Simulation summary

r2SCAN meta-GGA predicts that tetragonal Ta2PdSb3 in P-4m2, #115 has a density of states within about 0.2 eV of the Fermi energy of 0.643 states/eV per atom, a modulus of rigidity (Hill average) of 60.09 GPa, a VRH Young's modulus of 157.8 GPa, a C11 of 186.9 GPa, a C12 of 121.8 GPa and a C13 of 102.9 GPa.

HSE12s predicts that hexagonal ordered TiP0.5Sb0.5 in P6_3/mmc, #194 (+1% [11-20] uniaxial strain) has a density of states within about 0.2 eV of the Fermi energy of 0.285 states/eV per atom, a strain energy of 0.799 meV/atom and a stress along the uniaxial loading direction (positive for tension) of 1.488 GPa.

DFT (PBEsol) gives Sc3TiSn2N2 in P3m1 (+0.8% biaxial strain in the (0001) plane) a density of states within about 0.2 eV of the Fermi energy of 0.395 states/eV per atom, a strain energy of 1.808 meV/atom and a mean in-plane stress (negative in compression) of 2.235 GPa.

SCAN predicts that cubic molybdenum(III) chloride in Pm-3m, #221 (under 0.5 GPa pressure) has a density of states within about 0.2 eV of the Fermi energy of 1.129 states/eV per atom and a ⟨v_F⟩ of 3.660 10⁵ m/s.

r²SCAN-L gives orthorhombic LiCuN in Pmn2_1, #31 a density of states within about 0.2 eV of the Fermi energy of 0.453 states/eV per atom.

DFT (PBEsol) predicts that Ti3MoCo2Cu2 in P4mm has a density of states within about 0.2 eV of the Fermi energy of 0.610 states/eV per atom, a modulus of rigidity (Hill average) of 72.05 GPa, a VRH Young's modulus of 191.1 GPa, a C11 of 305.6 GPa, a C12 of 104.8 GPa and a C13 of 149.4 GPa.

HSE06 hybrid DFT gives tetragonal VNi3Se4 in P-42m, #111 a density of states within about 0.2 eV of the Fermi energy of 0.719 states/eV per atom.

SOGGA gives orthorhombic V3NbW2Ag2 in Pmm2, #25 (under 3 GPa pressure) a density of states within about 0.2 eV of the Fermi energy of 1.016 states/eV per atom.

MS1 gives rock-salt indium monoarsenide (under 3 GPa pressure) a density of states within about 0.2 eV of the Fermi energy of 0.524 states/eV per atom and a ⟨v_F⟩ of 8.901 10⁵ m/s.

r2SCAN meta-GGA predicts that monoclinic Y3ScGeBiTe2 in Pm, #6 has a density of states within about 0.2 eV of the Fermi energy of 0.308 states/eV per atom.

HSE06+D3(BJ) gives trigonal NbMo2S4Se2 in P3m1, #156 a density of states within about 0.2 eV of the Fermi energy of 0.200 states/eV per atom.

vdW-DF3-opt1 gives tetragonal V2Ir3Zn in P4/mmm, #123 a density of states within about 0.2 eV of the Fermi energy of 0.912 states/eV per atom.